Simulation summary

According to PBEsol+DMFT, MnAg3 in Pm-3m (remark: not the ground state) has a largest persistent d-electron local moment in the paramagnet of 3.891 μB and a largest instantaneous d-shell magnetic moment of 3.944 μB.

According to PBEsol+DMFT, L21 MnCo2Ge (+1.6% biaxial strain in the (001) plane, other dimensions held) has a largest persistent d-electron local moment in the paramagnet of 3.459 μB and a largest instantaneous d-shell magnetic moment of 3.629 μB.

At the PBEsol+DMFT level, MnCo5Al6 in Cmmm shows a largest persistent d-electron local moment in the paramagnet of 1.409 μB, a largest instantaneous d-shell magnetic moment of 2.201 μB and a ratio of the quasiparticle effective mass to the band mass of 2.104.

According to PBEsol+DMFT, Ir3Ru4 in Imm2 has a largest persistent d-electron local moment in the paramagnet of 0.133 μB, a largest instantaneous d-shell magnetic moment of 1.585 μB and a ratio of the quasiparticle effective mass to the band mass of 1.131.

According to PBEsol+DMFT, Mn3Ga in Pmm2 (at 4 GPa) has a largest persistent d-electron local moment in the paramagnet of 3.306 μB and a largest instantaneous d-shell magnetic moment of 3.526 μB.

According to PBEsol+DMFT, D022 VPt3 in I4/mmm (+2.4% biaxial strain in the (001) plane, other dimensions held) has a largest persistent d-electron local moment in the paramagnet of 0.691 μB, a largest instantaneous d-shell magnetic moment of 1.992 μB and a ratio of the quasiparticle effective mass to the band mass of 1.402.

According to PBEsol+DMFT, ZrVFe3Co in R3m (on the lattice of ZrNbFe3Co) has a largest persistent d-electron local moment in the paramagnet of 0.810 μB, a largest instantaneous d-shell magnetic moment of 2.108 μB and a ratio of the quasiparticle effective mass to the band mass of 1.975.

According to PBEsol+DMFT, CoSn2 in I4/mcm (+2% uniaxial strain along [100]) has a largest persistent d-electron local moment in the paramagnet of 0.189 μB, a largest instantaneous d-shell magnetic moment of 1.401 μB and a ratio of the quasiparticle effective mass to the band mass of 1.373.

At the PBEsol+DMFT level, CaCoO2 in P4/mmm (at 4 GPa) shows a largest persistent d-electron local moment in the paramagnet of 2.795 μB and a largest instantaneous d-shell magnetic moment of 2.847 μB.

According to PBEsol+DMFT, MgMnCu2N in P4/mmm has a largest persistent d-electron local moment in the paramagnet of 2.797 μB and a largest instantaneous d-shell magnetic moment of 3.077 μB.

At the PBEsol+DMFT level, HfTiVSe6 in Cm (+3% uniaxial strain along [010]) shows a largest persistent d-electron local moment in the paramagnet of 1.309 μB, a largest instantaneous d-shell magnetic moment of 2.081 μB and a ratio of the quasiparticle effective mass to the band mass of 2.066.

At the PBEsol+DMFT level, Lu2NiGa in P4/mmm shows a largest persistent d-electron local moment in the paramagnet of 0.085 μB, a largest instantaneous d-shell magnetic moment of 1.027 μB and a ratio of the quasiparticle effective mass to the band mass of 1.135.